## Cs1 Ga1 In5 Pt3 (P-3m1, #164)
hybrid DFT (HSE06) results
calculated band gap: 0.0 eV

## Ba1 Cd1 Se4 Si1 (I222, #23)
hybrid DFT (HSE06) results
calculated band gap: 2.9 eV